Calculated properties

Formula	System	Theory	Remark	Minimum energy thermochemically required for the reaction at 0 K [eV]
H⁻ formation from gaseous GeHF2Cl by electron-induced ion-pair dissociation, leaving GeF2Cl⁺	-	CCSD(T)//ωB97X-D3(BJ)	not checked against measurements	12.22
dissociative attachment process e + HfFCl → F + HfCl⁻ in the gas phase	-	ωB97M-V//ωB97X-D3(BJ)	not checked against measurements	6.48
gas-phase dissociative electron attachment e⁻ + SnMe3(acac) → SnMe3⁻ + acac	acac: acetylacetonato	B2GP-PLYP-D3(BJ)//ωB97X-D3(BJ)	not checked against measurements	1.82
gas-phase ion-pair formation e⁻ + MgH(NHMe) → MgH⁻ + NHMe⁺ (rearranged) + e⁻	-	ωB97M-V//ωB97X-D3(BJ)	not checked against measurements	8.35
the gas-phase dissociative ionization e⁻ + InMe3(py) → InMe2(py)⁺ + CH3 + 2 e⁻	py: pyridine	B2GP-PLYP-D3(BJ)//ωB97X-D3(BJ)	not checked against measurements	7.43
dissociative attachment process e + PO2Cl → O + POCl⁻ in the gas phase	-	r2SCAN-D4//ωB97X-D3(BJ)	not checked against measurements	3.55
gas-phase reaction e + SnFCl → SnF + Cl⁺ + 2e	-	B2GP-PLYP-D3(BJ)//ωB97X-D3(BJ)	not checked against measurements	16.90
dissociative electron capture by gaseous BClI2 to give BClI + I⁻	-	r2SCAN-D4//ωB97X-D3(BJ)	not checked against measurements	0.23
gas-phase ion-pair formation e⁻ + MoO2(Me-amd) → MoO(Me-amd)⁺ + O⁻ + e⁻	Me-amd: N,N'-dimethylacetamidinato	PBE0-D3(BJ)//ωB97X-D3(BJ)	not checked against measurements	11.71
the gas-phase ion-pair formation e⁻ + WHCl → WCl⁺ + H⁻ + e⁻	-	ωB97M-V//ωB97X-D3(BJ)	not checked against measurements	10.18
reaction AsCl2(NCO)(g) + e⁻ → AsCl2(g) + NCO⁺(g) + 2e⁻	-	B2GP-PLYP-D3(BJ)//ωB97X-D3(BJ)	not checked against measurements	15.06
gas-phase dissociative ionization e⁻ + Cu(acac)(NCMe) → Cu(NCMe)⁺ + acac + 2 e⁻	NCMe: acetonitrile, acac: acetylacetonato	B2GP-PLYP-D3(BJ)//ωB97X-D3(BJ)	not checked against measurements	9.86
the gas-phase dissociative electron attachment e⁻ + CHI3 → CI3⁻ + H	-	B2GP-PLYP-D3(BJ)//ωB97X-D3(BJ)	not checked against measurements	1.41
electron attachment to an isolated TaF3(NH2) molecule with dissociation into neutral TaF3 and the NH2⁻ anion	-	r2SCAN-D4//ωB97X-D3(BJ)	not checked against measurements	3.31
dissociative attachment process e + SiOF → F + SiO⁻ in the gas phase	-	CCSD(T)//ωB97X-D3(BJ)	not checked against measurements	3.46
the gas-phase dissociative ionization e⁻ + HfCl3(OH) → HfCl3 + OH⁺ + 2 e⁻	-	B2GP-PLYP-D3(BJ)//ωB97X-D3(BJ)	not checked against measurements	18.74
gas-phase dissociative ionization e⁻ + BCl(NMe2)2 → BCl(NMe2)⁺ + NMe2 + 2 e⁻	-	B2GP-PLYP-D3(BJ)//ωB97X-D3(BJ)	not checked against measurements	11.06
dissociative attachment process e + IrH2F → F + IrH2⁻ in the gas phase	-	ωB97M-V//ωB97X-D3(BJ)	not checked against measurements; unsure, as CCSD(T) disagrees; a ground state's spin is unsure	3.33
Cl⁻ formation from gaseous PtOCl2 by electron-induced ion-pair dissociation, leaving PtOCl⁺	-	PBE0-D3(BJ)//ωB97X-D3(BJ)	not checked against measurements; a ground state's spin is unsure	9.14
gas-phase reaction e + ZrH2Cl → ZrHCl + H⁺ + 2e	-	ωB97M-V//ωB97X-D3(BJ)	not checked against measurements; a structure keeps a stray imaginary mode	16.59
gas-phase ion-pair formation e⁻ + Zr(vinyl)(OMe)3 → Zr(OMe)3⁺ + C2H3⁻ + e⁻	-	B2GP-PLYP-D3(BJ)//ωB97X-D3(BJ)	not checked against measurements	8.69
the gas-phase dissociative electron attachment e⁻ + SnF4(NH3) → SnF3(NH3)⁻ (as loosely held pieces) + F	-	ωB97M-V//ωB97X-D3(BJ)	not checked against measurements	1.20
gas-phase dissociative ionization e⁻ + PdCpF → PdCp + F⁺ + 2 e⁻	-	r2SCAN-D4//ωB97X-D3(BJ)	not checked against measurements; a ground state's spin is unsure; a structure keeps a stray imaginary mode	21.67
gas-phase ion-pair formation e⁻ + Si(nPr)F2 → Si(nPr)F⁺ + F⁻ + e⁻	-	PBE0-D3(BJ)//ωB97X-D3(BJ)	not checked against measurements	10.07
gas-phase dissociative ionization e⁻ + LaH(vinyl)2 → LaH(vinyl) + C2H3⁺ + 2 e⁻	-	ωB97M-V//ωB97X-D3(BJ)	not checked against measurements	11.94
dissociative electron capture by gaseous TiH3(SH) to give TiH2(SH) + H⁻	-	r2SCAN-D4//ωB97X-D3(BJ)	not checked against measurements	1.75
gas-phase dissociative ionization e⁻ + ZnMe(OtBu) → ZnMe + OtBu⁺ (rearranged) + 2 e⁻	-	PBE0-D3(BJ)//ωB97X-D3(BJ)	not checked against measurements	9.55
gas-phase dissociative ionization e⁻ + ZrF4(thf) → ZrF3(thf)⁺ + F + 2 e⁻	thf: tetrahydrofuran	ωB97M-V//ωB97X-D3(BJ)	not checked against measurements	12.26
gas-phase dissociative electron attachment e⁻ + SiMe2(nBu) → SiMe2 + nBu⁻	-	CCSD(T)//ωB97X-D3(BJ)	not checked against measurements	2.52
dissociative ionization of gas-phase NbCl5 by electron impact to give NbCl4⁺ + Cl + 2e⁻	-	ωB97M-V//ωB97X-D3(BJ)	not checked against measurements	10.65
dissociative electron capture by gaseous HfF2(NH3) to give HfF(NH3) + F⁻	-	r2SCAN-D4//ωB97X-D3(BJ)	not checked against measurements; the spin-orbit correction may lower a closed shell slightly too much	3.56
gas-phase dissociative electron attachment e⁻ + n-Si4H10 → SiH3SiH2SiH2 + SiH3⁻	parent molecule: tetrasilane	B2GP-PLYP-D3(BJ)//ωB97X-D3(BJ)	not checked against measurements	1.89